Calculations on CaAl (space group Pm-3m, cubic) with r2SCAN meta-GGA yield a volumetric mass density of 2.18 g/cm³, an energy above the convex hull of competing phases of 85 meV atom⁻¹, an E_coh of 3.04 eV atom⁻¹ and a Fermi-level density of states of 0.44 per eV per atom.

Calculations on Rh3Sn (space group Pm-3m, cubic) with r2SCAN meta-GGA yield a volumetric mass density of 11.75 g/cm³, an energy above the convex hull of competing phases of 44 meV atom⁻¹, an E_coh of 5.14 eV atom⁻¹ and a Fermi-level density of states of 0.89 per eV per atom.

Calculations on NaLi3Zn2Cl8 (space group R-3m, rhombohedral) with r2SCAN meta-GGA yield an ion-clamped dielectric constant (r²SCAN) of 2.90.

Calculations on SrBr2F (space group I4/mmm, tetragonal) with r²SCAN+rVV10 with independent particles and HSE06's gap, where absorption reaches 1 per μm (remark: by direct transitions alone, 2.32 eV above the indirect gap) yield a photon energy at which the absorption coefficient reaches 1 μm⁻¹ of 5.32 eV.

With r²SCAN+rVV10, we obtain for Rb2AgP (space group Cmcm, orthorhombic) a volumetric mass density of 4.23 g/cm³, an energy above the convex hull of competing phases of -55 meV atom⁻¹ and an E_coh of 2.51 eV atom⁻¹.

With r2SCAN meta-GGA, we obtain for SrPbO2 (space group C2/c) a total magnetic moment per atom of 0.00 μB/atom.

Calculations on K3TlO2 (space group Iba2, orthorhombic) with BEEF-vdW yield a total magnetic moment per atom of 0.00 μB/atom.

Calculations on CsHgBi (space group P-6m2, hexagonal) with r²SCAN+rVV10 yield an atomic volume of 41.9 Å^3/atom.